First-principles data

1. monoclinic CaAs2(010) slab (P2_1/m, no. 11), 3.8 Å thick: WC work function 4.02 eV